First-principles data

We ran rev-vdW-DF2 on *HCOOH → *CHOH + *O on CH2CHCHCH2*-precovered Ru(0001), 2.0 CH2CHCHCH2* nm⁻² (1.02 nm² cell) (remark: this method missed its lab check on clean surfaces' barriers; any barrier to entering the layer is left out) and found that its TS energy vs. gas-phase reactant is -0.07 eV.